Computed values

Within HSEsol, yttrium lutetium scandium oxide (YLuSc2O6) (space group R3, #146) (remark: doubtful: it includes the strain energy of another functional's geometry) is found to have an enthalpy of mixing ΔH_mix from the R3 end members YSc3O6 and YLu3O6 of 12.81 meV/atom.